We ran rev-vdW-DF2 on the Sn_Si defect 0.6 Å beneath the Co/Si-terminated (100) surface of CoSi (Sn moves off-site on relaxation) (remark: this method missed its lab check on pure metals) and found that its energy of the impurity at this site relative to the same kind of site 4.4 Å deep (negative means more stable here) is -1.53 eV.
When Ga_Ge at the (111) CTB in germanium in Fd-3m, #227 (charge state -1) is calculated with HSE06 on r2SCAN geometries (VASP) (remark: not checked against measurements), the ΔE_seg (site adjacent to the fault plane, nearest position, negative = segregation favored) is 0.010 eV and the segregation energy at the lowest-energy site near the fault (negative = bound) is 0.001 eV.
When C_Si at the ISF on the (111) plane in elemental silicon in Fd-3m, #227 (charge state 0) is calculated with r2SCAN (remark: not checked against measurements), the ΔE_seg (site adjacent to the fault plane, nearest position, negative = segregation favored) is 0.059 eV, the segregation energy at the lowest-energy site near the fault (negative = bound) is 0.003 eV and the change in fault energy per 1% of sites, estimated for a dilute random solid solution is -1.2 mJ/m².
When Cr_Rh at the ISF on the (111) plane in elemental rhodium in Fm-3m, #225 is calculated with RPBE on r2SCAN geometries (remark: not checked against measurements), the ΔE_seg (site adjacent to the fault plane, nearest position, negative = segregation favored) is -0.076 eV and the segregation energy at the lowest-energy site near the fault (negative = bound) is -0.074 eV.
We ran HSE06 on r2SCAN geometries on substitutional Sc on the Si site at the (4,2) single Shockley stacking fault on the (0001) plane in carborundum in P6_3mc, #186 (6H, Zhdanov sequence towards the Si face, q = -1) (remark: not checked against measurements) and found that its dopant segregation energy at the site closest to the fault plane, taken from the side of the polar fault with the lower dopant energy, negative values meaning segregation is favored is 0.159 eV and its minimum segregation energy over sites near the planar fault, for the side of the polar fault on which the defect has the lower energy, negative if bound to the fault is -0.066 eV.
When Zr on W's site at the top of the slip by 1/2[11-1] on (112) in W in Im-3m is calculated with r2SCAN (remark: not checked against measurements), the ΔE_seg (site adjacent to the fault plane, nearest position, negative = segregation favored) is -0.393 eV.
When Ir solute atom at an Ru lattice site near the I1 SF on (0001) of elemental ruthenium in P6_3/mmc, #194 is calculated with r2SCAN (remark: not checked against measurements), the ΔE_seg (site adjacent to the fault plane, nearest position, negative = segregation favored) is -0.085 eV.
When Sb on Ga's site at the antiphase boundary on (110) in GaSb in F-43m (charge 0) is calculated with HSE06 on r2SCAN geometries (VASP) (remark: not checked against measurements; the reference site may not be converged), the ΔE_seg (site adjacent to the fault plane, nearest position, negative = segregation favored) is -0.204 eV.
We ran PBEsol on r2SCAN geometries on the Ir vacancy at the intrinsic stacking fault on (111) in Ir in Fm-3m (remark: not checked against measurements) and found that its ΔE_seg (site adjacent to the fault plane, nearest position, negative = segregation favored) is -0.414 eV.
When Ca_Cu at the (111) CTB in copper in Fm-3m, #225 is calculated with r2SCAN (remark: not checked against measurements), the ΔE_seg (site adjacent to the fault plane, nearest position, negative = segregation favored) is -0.039 eV.
We ran r2SCAN (VASP) on Li interstitial at the (111) intrinsic stacking fault in gallium monophosphide in F-43m, #216 (charge state +1) (remark: not checked against measurements; uncertain by about 0.005 eV from the potential step across the fault) and found that its minimum segregation energy over sites in the planar fault, for the side of the polar fault on which the defect has the lower energy, negative if bound to the fault is -0.005 eV and its minimum segregation energy over sites near the planar fault, for the side of the polar fault on which the defect has the lower energy, negative if bound to the fault is -0.011 eV.
When Co on Al's site at the antiphase boundary on (110) in NiAl in Pm-3m (with a shift of 1/2[1-11], after sliding sideways from the ideal structure) is calculated with PBEsol on r2SCAN geometries (remark: not checked against measurements), the ΔE_seg (site adjacent to the fault plane, nearest position, negative = segregation favored) is -0.213 eV.
We ran RPBE on r2SCAN geometries on Pd_Sc at the (111) SISF in scandium trialuminide in Pm-3m, #221 (1/3[-1-12] translation across the fault plane) (remark: not checked against measurements; the reference site may not be converged; a lower structure may be missing) and found that its ΔE_seg (site adjacent to the fault plane, nearest position, negative = segregation favored) is -0.327 eV.
When the MnP-type RhSi(011) slab with one S-for-Si substitution 1.4 Å from its Si-terminated surface (b < a < c setting, S relaxes off-site) is calculated with r2SCAN+rVV10 on rescaled rev-vdW-DF2 geometries (remark: the same calculation in rev-vdW-DF2 missed its lab check on pure metals; reference state: run without spin, though it may be magnetic), the energy of the impurity at this site relative to the same kind of site 4.2 Å deep (negative means more stable here) is -0.53 eV.
When cadmium on a gallium site at an antiphase domain boundary lying on (110) in gallium monoarsenide in F-43m, #216 (laterally displaced from the ideal structure, net charge -1 e (e > 0)) is calculated with PBEsol on rescaled r2SCAN geometries (VASP) (remark: not checked against measurements; the reference site may not be converged), the ΔE_seg (site adjacent to the fault plane, nearest position, negative = segregation favored) is 0.203 eV and the segregation energy at the lowest-energy site near the fault (negative = bound) is -0.108 eV.
We ran HSE06 on r2SCAN geometries on an interstitial Na atom at the (11-20) PSF in gallium mononitride in P6_3mc, #186 (1/2[1-101] shift, net charge +1 in units of the elementary charge) (remark: not checked against measurements) and found that its ΔE_seg, most favourable site in the fault, negative values favouring segregation is -2.587 eV.
When O in place of one N atom in the top plane of the TiN(100) surface is calculated with rev-vdW-DF2 (remark: this method missed its lab check on pure metals; reference state: run without spin, though it may be magnetic), the energy of the impurity at this site relative to the same kind of site 4.3 Å deep (negative means more stable here) is -0.54 eV.
When Se substituting for N at the I2 intrinsic stacking fault on (0001) in indium mononitride in P6_3mc, #186 (charge state +1) is calculated with PBEsol on r2SCAN geometries (remark: not checked against measurements), the dopant segregation energy at the site closest to the fault plane, taken from the side of the polar fault with the lower dopant energy, negative values meaning segregation is favored is -0.020 eV and the minimum segregation energy over sites near the planar fault, for the side of the polar fault on which the defect has the lower energy, negative if bound to the fault is -0.029 eV.
When tantalum on an aluminum site at an antiphase domain boundary lying on (110) in AlIr in Pm-3m, #221 (1/2[1-11] translation, with the structure then moved off ideal parallel to the fault plane) is calculated with RPBE on r2SCAN geometries (remark: not checked against measurements; the reference site may not be converged), the ΔE_seg (site adjacent to the fault plane, nearest position, negative = segregation favored) is -1.032 eV.
When C_N at the ISF on the (111) plane in aluminium nitride in F-43m, #216 (charge state -1) is calculated with r2SCAN (VASP) (remark: not checked against measurements; uncertain by about 0.02 eV from the potential step across the fault), the dopant segregation energy at the site closest to the fault plane, taken from the side of the polar fault with the lower dopant energy, negative values meaning segregation is favored is 0.246 eV and the minimum segregation energy over sites near the planar fault, for the side of the polar fault on which the defect has the lower energy, negative if bound to the fault is -0.003 eV.
When As_Pt at the ISF on the (111) plane in platinum in Fm-3m, #225 is calculated with PBEsol on r2SCAN geometries (remark: not checked against measurements; a lower structure may be missing; may be too low, as whole planes slid), the ΔE_seg (site adjacent to the fault plane, nearest position, negative = segregation favored) is -0.499 eV.
We ran HSE06 on r2SCAN geometries on the Cu interstitial at a (110) APB in indium monoarsenide in F-43m, #216 (laterally displaced from the ideal structure, net charge +1 e (e > 0)) (remark: not checked against measurements) and found that its ΔE_seg, most favourable site in the fault, negative values favouring segregation is -0.046 eV.
When substitutional Pt on the Al site at the [001](110) unstable stacking fault in ruthenium monoaluminide in Pm-3m, #221 is calculated with RPBE on r2SCAN geometries (remark: not checked against measurements; the reference site may not be converged; the straight path's top, though a path that relaxes sideways is lower), the ΔE_seg (site adjacent to the fault plane, nearest position, negative = segregation favored) is 0.622 eV and the segregation energy at the lowest-energy site near the fault (negative = bound) is -0.180 eV.
When Tl_B at the ISF on the (111) plane in boron nitride in F-43m, #216 (charge state 0) is calculated with r2SCAN (remark: not checked against measurements), the ΔE_seg (site adjacent to the fault plane, nearest position, negative = segregation favored) is -0.566 eV and the change in fault energy per 1% of sites, estimated for a dilute random solid solution is -14.4 mJ/m².
When Ag_Cd at the ISF on the (111) plane in cadmium(II) telluride in F-43m, #216 (charge state -1) is calculated with r2SCAN (remark: not checked against measurements), the dopant segregation energy at the site closest to the fault plane, taken from the side of the polar fault with the lower dopant energy, negative values meaning segregation is favored is 0.022 eV and the minimum segregation energy over sites near the planar fault, for the side of the polar fault on which the defect has the lower energy, negative if bound to the fault is 0.008 eV.
When Mo on Ag's site at the coherent twin boundary on (111) in Ag in Fm-3m is calculated with RPBE on r2SCAN geometries (remark: not checked against measurements), the ΔE_seg (site adjacent to the fault plane, nearest position, negative = segregation favored) is 0.017 eV and the segregation energy at the lowest-energy site near the fault (negative = bound) is 0.006 eV.
When substitutional P on the Ti site 1.3 Å below the Si-terminated C49-TiSi2(021) surface (axes a < c < b, P relaxes off the site) is calculated with rev-vdW-DF2 (remark: this method missed its lab check on pure metals; the real surface would probably be partly covered by its own adatoms; metastable, as the impurity lies lower away from the site; reference state: metastable, as a structure with a displaced host atom lies over 1 eV lower), the energy of the impurity at this site relative to the same kind of site 4.5 Å deep (negative means more stable here) is -2.01 eV.
We ran r2SCAN (VASP) on Pt on Au's site at the intrinsic stacking fault on (111) in Au in Fm-3m (remark: not checked against measurements) and found that its ΔE_seg (site adjacent to the fault plane, nearest position, negative = segregation favored) is 0.059 eV and its segregation energy at the lowest-energy site near the fault (negative = bound) is 0.005 eV.
When Ca on Zn's site at the coherent twin boundary on (111) in ZnTe in F-43m (a rotation twin, charge 0) is calculated with PBEsol on r2SCAN geometries (remark: not checked against measurements), the ΔE_seg (site adjacent to the fault plane, nearest position, negative = segregation favored) is -0.035 eV and the segregation energy at the lowest-energy site near the fault (negative = bound) is -0.061 eV.
We ran PBEsol on r2SCAN geometries on Mn_Zn at the (111) CTB in zinc monoselenide in F-43m, #216 (twinned by rotation, not reflection, net charge 0) (remark: not checked against measurements) and found that its ΔE_seg (site adjacent to the fault plane, nearest position, negative = segregation favored) is -0.010 eV.
We ran rev-vdW-DF2 on a single molybdenum solute atom on a substitutional site 2.2 Å below the (0001) surface of titanium (remark: this method missed its lab check on pure metals; magnetic, but relaxed without spin; reference state: run without spin, though it may be magnetic) and found that its energy of the impurity at this site relative to the same kind of site 4.5 Å deep (negative means more stable here) is -0.05 eV.
When Cd_Al at the ISF on the (111) plane in aluminium arsenide in F-43m, #216 (charge state -1) is calculated with HSE06 on r2SCAN geometries (remark: not checked against measurements), the dopant segregation energy at the site closest to the fault plane, taken from the side of the polar fault with the lower dopant energy, negative values meaning segregation is favored is -0.001 eV and the minimum segregation energy over sites near the planar fault, for the side of the polar fault on which the defect has the lower energy, negative if bound to the fault is -0.019 eV.